DFT results

| formula | space group | case | method | theoretical band gap [eV] |
|---|---|---|---|---|
| NbHf2C3 | P-3m1 | - | DFT (r2SCAN) | 0.00 |
| Cu4Ni4Pd | I4/mmm | - | HSEsol | 0.00 |
| CaMgSbI | R-3m | sheet, 1 layer | PBEsol+D3 | 1.64 |
| NbVO4 | P2/c | (001) surface, 10.0 Å thin film | hybrid DFT (HSE06) | 2.56 |
| Ti8ZnSb2 | C2/m | - | HSE12 | 0.00 |
| MoW2TaP4 | P-6m2 | (11-20) surface, 6.5 Å thin film | HISS | 0.00 |
| Sr4Te3 | R-3m | (11-20) surface, 11.5 Å film | DFT (PBEsol) | 0.00 |
| HfMg2O4 | C2/m | - | r2SCAN+rVV10 | 4.37 |